Computed values

crystal & system & method & remark & result \\
\hline
a free-standing (011) film of 5 cation layers cut from polar orthorhombic (Pmn21) HfO2 & indexed on a 3.4 × 5.1 × 3.8 Å cell, at -3% biaxial strain, bare, faces named by its polarization as cut & PBEsol on r2SCAN+rVV10 geometries & not checked against measurements & ΔE_bulk of the parent crystal at the same strain vs. the strain-free m-phase (P21/c) 192.5 meV per cation \\
clean InP(110) & Cl atom (in Cl3Ti; bonded to Ti; one of 3 alike) of the adsorbed product of the step TiCl4 → TiCl3* + Cl*, adsorbate coverage of 0.68 per nm² & HSE06 ΔSCF on r2SCAN+rVV10 geometries & not checked against measurements; the product may have lower forms & ΔBE(Cl 2p3/2) vs. Cl bonded to Ti in TiCl4(g) -1.57 eV \\